Calculated properties

Calculations on Sn (space group I4₁/amd, tetragonal) with r2SCAN yield a width of the energy range where the principal components of Re ε differ in sign of 0.00 eV and an average interband contribution to Im(ε) in the 800–2500 nm range of 58.
Calculations on YGdN₂ (space group R3̄m, rhombohedral) with r2SCAN yield a shortest Y–N bond length of 2.46 Å and a shortest Gd–N bond length of 2.48 Å.